amorphous SiO2 with 4.1 OH/nm², reaction O-H* + Hf(NO3)4 → O-Hf(NO3)3* + HNO3 at a full inhibitor layer of (dimethylamino)trimethylsilane (bound by SiMe3(NMe2) + H* → SiC3H9* + C2H7N; 2.8 per nm²), less one molecule per cell,, 1.45 nm² slab cell, gas phase at 10 Pa by transition-state theory on HSE06-D3(BJ)//r2SCAN+rVV10 (remark: not checked against measurements; one patch of a glass that a learned potential made; the slab has a lower form; with estimated vibrations) → Arrhenius activation energy of the reaction from the adsorbed state (250 °C) 0.35 eV, log10 of the rate constant of the reaction from the adsorbed state in s⁻¹ (250 °C) 9.7, log10 of the reverse rate constant in s⁻¹ (250 °C) 12.3, Arrhenius activation energy of desorption of the gaseous product (250 °C) 0.62 eV, log10 of the rate constant of desorption of the gaseous product in s⁻¹ (250 °C) 12.0, log10 of the reaction probability per collision (250 °C) -3.3
amorphous Si3N4 with 4.3 NH2 and 4.3 NH per nm², reaction N-H* + HfCl4 → N-HfCl3* + HCl at a full inhibitor layer of butanal (bound by butanal → C4H8O*; 0.9 per nm²), 1.16 nm² cell, gas at 10 Pa by transition-state theory on optB88-vdW//r2SCAN+rVV10 (remark: not checked against measurements; from a constrained structure, not a true saddle; its edge-sharing tetrahedra may be unusually reactive; one patch of a glass that a learned potential made; the slab has a lower form; with estimated vibrations) → Arrhenius activation energy of the reaction from the adsorbed state (250 °C) 0.68 eV, log10 of the rate constant of the reaction from the adsorbed state in s⁻¹ (250 °C) 6.6, log10 of the reverse rate constant in s⁻¹ (250 °C) 12.3, log10 of the reaction probability per collision (250 °C) 0.0
bare Ru(0001), reaction [C4H10O3P]* + HfI4 → I* + [C4H10O3P]HfI3* at a full inhibitor layer of butylphosphonic acid (bound by BuPO3H2 → PC4H10O3* + ½ H2; 5.7 per nm²), less one molecule per cell,, 1.57 nm² cell, gas at 10 Pa by transition-state theory on optB88-vdW//r2SCAN+rVV10 (remark: not checked against measurements; from a constrained structure, not a true saddle; includes a rearrangement of the surface; the reference layer relaxed to a lower form; the top may be a constrained point on the way into the layer; with estimated vibrations) → Arrhenius activation energy of the reaction from the adsorbed state (250 °C) 1.40 eV, log10 of the rate constant of the reaction from the adsorbed state in s⁻¹ (250 °C) -0.1, log10 of the reaction probability per collision (250 °C) -12.6
TiN(111) ending in a complete oxygen layer at the would-be nitrogen sites, with every third O atom bonded to H, reaction O-H* + hexyne → O-(hexyne·H)* (hexyne = 3-hexyne), 0.93 nm² slab cell, gas phase at 10 Pa by transition-state theory on rev-vdW-DF2//r2SCAN+rVV10 (remark: this method missed its lab check on sticking probabilities; a higher saddle may lie on the way; its electronic state is in doubt) → Arrhenius activation energy of the reaction from the adsorbed state (250 °C) 0.78 eV, log10 of the rate constant of the reaction from the adsorbed state in s⁻¹ (250 °C) 5.0, log10 of the reverse rate constant in s⁻¹ (250 °C) 1.7, log10 of the forward rate per site in s⁻¹, ignoring the reverse reaction (250 °C) -1.3
W (110), bare, reaction HfCp(OMe)3 → C8H13HfO3* + H* (by C-H scission; HfCp(OMe)3 = (cyclopentadienyl)trimethoxohafnium) at a full inhibitor layer of aniline (bound by aniline → C6H6N* + ½ H2; 2.0 per nm²), less one molecule per cell,, 1.48 nm² slab cell, gas phase at 10 Pa by transition-state theory on r2SCAN+rVV10 (remark: not checked against measurements; with estimated vibrations) → Arrhenius activation energy of the reaction from the adsorbed state (250 °C) 0.60 eV, log10 of the prefactor of the reaction from the adsorbed state in s⁻¹ (250 °C) 13.1, log10 of the rate constant of the reaction from the adsorbed state in s⁻¹ (250 °C) 7.3, log10 of the reverse rate constant in s⁻¹ (250 °C) 2.7, log10 of the reaction probability per collision (250 °C) 0.0
amorphous Al2O3 with 7.2 OH/nm², reaction [C2H5O]* + MoO2Cl2 → Cl* + [C2H5O]MoO2Cl at a full inhibitor layer of ethanol (bound by EtOH + OH* → C2H5O* + H2O; 5.4 per nm²), less one molecule per cell,, 1.11 nm² slab cell, gas phase at 10 Pa by transition-state theory on HSE06-D3(BJ)//r2SCAN+rVV10 (remark: not checked against measurements; one patch of a glass that a learned potential made; the slab has a lower form; with estimated vibrations) → Arrhenius activation energy of the reaction from the adsorbed state (400 °C) 0.46 eV, log10 of the rate constant of the reaction from the adsorbed state in s⁻¹ (400 °C) 10.0, log10 of the reverse rate constant in s⁻¹ (400 °C) 10.3, log10 of the reaction probability per collision (400 °C) -1.4
amorphous HfO2 with 6.7 OH per nm², reaction O-H* + HfCp(NMe2)3 → O-Hf(C5H5)(NMe2)2* + HNMe2 (HfCp(NMe2)3 = (cyclopentadienyl)tris(dimethylamido)hafnium) at a full inhibitor layer of iodoethane (bound by EtI → C2H5* + I*; 1.7 per nm²), 1.19 nm² cell, gas at 10 Pa by transition-state theory on optB88-vdW//r2SCAN+rVV10 (remark: not checked against measurements; from a constrained structure, not a true saddle; one patch of a glass that a learned potential made; with estimated vibrations) → Arrhenius activation energy of the reaction from the adsorbed state (250 °C) 0.75 eV, log10 of the rate constant of the reaction from the adsorbed state in s⁻¹ (250 °C) 0.9, log10 of the reaction probability per collision (250 °C) -7.0
bare Mo(110), reaction Hf(NMe2)4 → C8H23HfN4* + H* (by C-H scission; Hf(NMe2)4 = tetrakis(dimethylamido)hafnium) at a full inhibitor layer of butanethiol (bound by BuSH → C4H9S* + ½ H2; 5.9 per nm²), 1.54 nm² cell, gas at 10 Pa by transition-state theory on rev-vdW-DF2//r2SCAN+rVV10 (remark: not checked against measurements; from a constrained structure, not a true saddle; the inhibitors move aside, over an unknown barrier; with estimated vibrations) → Arrhenius activation energy of the reaction from the adsorbed state (250 °C) 6.20 eV, log10 of the rate constant of the reaction from the adsorbed state in s⁻¹ (250 °C) -50.6, log10 of the reaction probability per collision (250 °C) -65.6